DFT results

Compound; Symmetry; Functional; Calculated energy band gap [eV]
ordered W0.0625Mo0.9375; Pm-3m; HSE06; 0.0